DFT results

ordered CsAl0.5Ga0.5C2O6 in P-1 / hybrid DFT (HSE06) / calculated E_gap 6.2 eV
PbGaAlBr6 in R3, uniaxial strain ∥ [11-20]: +0.5% / SevenNet-0+D3(BJ) (machine-learned potential) / strain energy per atom 0.025 meV/atom / tension-positive uniaxial stress 0.057 GPa
MnScCl5 in C2/c, udud magnetic order / BEEF-vdW / maximum local spin moment 4.413 Bohr magnetons / energy relative to the ferromagnetically initialized state -2.376 meV per Mn atom
C10H10F6IN2P in C2/m / DFT (LDA) (remark: doubtful) / hole effective mass (harmonic mean over directions) 1.741 m0
thortveitite-type Y2Si2O7, under an applied pressure of 3 GPa / DFT-PBEsol / hole effective mass (harmonic mean over directions) 2.353 m0
Mo4W2Nb in C2/m, under an applied pressure of 12 GPa / DFT (r2SCAN) / volume per atom 15 Å3/atom
CuNi6Ge in P-6m2, uniaxial strain ∥ [1-100]: +3% / N12 / DOS within ~0.2 eV of E_F 1.264 states/eV per atom / spin polarization near the Fermi level -34.49 % / maximum local spin moment 0.197 Bohr magnetons
PdCo3Fe in P-1, uniaxial strain ∥ [010]: +1.5% / DFT-PBEsol / calculated E_gap 0.0 eV
palmierite-type Nb2Ba3O8 / DFT-PBEsol / hole effective mass (harmonic mean over directions) 1.515 m0
Mn3N2 in I4/mmm, +2% biaxial strain in the (001) plane, other dimensions held / PBEsol+DMFT (remark: not the ground state; doubtful: a control may not isolate what it is meant to, or may not be quite as described) / largest long-lived d-shell local moment in the paramagnetic state 3.713 Bohr magnetons / largest instantaneous d-shell moment m_inst 3.884 Bohr magnetons
ordered AlZrTe0.5Se0.5 in P4mm, (110) biaxial strain, ε = +2% / DFT (r2SCAN) / DOS within ~0.2 eV of E_F 0.627 states/eV per atom / strain energy per atom 4.751 meV/atom / average in-plane stress (tensile positive) 1.683 GPa
orthorhombic perovskite TiCaO3 / DFT-PBEsol / G_H 108.3 GPa / aggregate Young's modulus Y (VRH) 272.2 GPa / Poisson's ratio from the Hill-averaged bulk and shear moduli 0.256 / polycrystalline longitudinal sound velocity 8.980 km/s / transverse wave speed c_T in a polycrystalline solid 5.140 km/s; vs experiment: shear modulus 104 GPa (perovskite, isotropic aggregate value), Poisson's ratio 0.25 (perovskite), longitudinal speed of sound 8.84 km/s (perovskite, isotropic aggregate value), transverse speed of sound 5.07 km/s (perovskite, isotropic aggregate)